With r²SCAN, we obtain for orthorhombic Ir1 Ru2 V1 (#63) a largest atomic magnetic moment of 0.53 μ_B, a spontaneous magnetization of 0.08 T, a magnitude of the spin polarisation P at the Fermi energy of 8 % and an energy of the lowest non-ferromagnetic order relative to the ferromagnetic state of 12 meV per magnetic atom. With r²SCAN, we obtain for trigonal Hf4 La3 N3 (#147) a formation enthalpy of -1.14 eV atom⁻¹. Calculations on the (100) surface of BaNb5O8 (P4/m) with r²SCAN yield an E_vac − EF of 2.21 eV. Calculations on LiMg2CoFeS5 (C2) with r²SCAN yield a formation enthalpy of -1.10 eV atom⁻¹.